Compound	Case	Functional	Remark	Result
ferroelectric o-phase (Pca21) Hf0.5Zr0.5O2 (001) layer between two grounded Pt (110) contacts	8 cation planes thick, ordered alloy, fcc Pt strained to fit the film, abrupt single-domain model, polarization counted from cubic fluorite, at the interface that the polarization points away from	r2SCAN+rVV10	not checked against measurements; the electrode is strained by up to 5.7%; an electrode reconstructed	areal density of contacts from the film's O to the electrode's Pt 10.1 per nm²; shortest length of contacts from the film's O to the electrode's Pt 1.99 Å; mean length of contacts from the film's O to the electrode's Pt 2.06 Å; areal density of contacts from the film's Hf to the electrode's Pt 8.8 per nm²; shortest length of contacts from the film's Hf to the electrode's Pt 2.95 Å; mean length of contacts from the film's Hf to the electrode's Pt 3.42 Å
metal-ferroelectric-metal stack of (001)-oriented P4mm PbTiO3 and Pt(001) electrodes at zero bias	17 cation planes thick, ending in TiO2, fcc Pt strained to fit the film, abrupt single-domain model, with Nb in place of all the outermost cations at its top interface, polarized toward the top interface, at the interface that the polarization points away from	r2SCAN+rVV10	not checked against measurements	areal density of contacts from the film's O to the electrode's Pt 13.3 per nm²; shortest length of contacts from the film's O to the electrode's Pt 2.06 Å; mean length of contacts from the film's O to the electrode's Pt 2.06 Å; areal density of contacts from the film's Ti to the electrode's Pt 26.6 per nm²; shortest length of contacts from the film's Ti to the electrode's Pt 3.05 Å; mean length of contacts from the film's Ti to the electrode's Pt 3.05 Å